DFT results

Crystal & Symmetry & Functional & Plasma frequency [eV] & Rms Fermi velocity [×10⁵ m/s] & Resistivity times mean free path [×10⁻¹⁶ Ω m²] & Lowest plasma frequency [eV] & Highest plasma frequency [eV] & Resistivity times mean free path along best axis [×10⁻¹⁶ Ω m²] \\
\hline
trigonal Pd$_7$Cu$_2$ & P$\bar{3}$1m, no. 162 & DFT-r2SCAN & 5.43 & 3.55 & 7.55 & 5.15 & 5.57 & 7.18 \\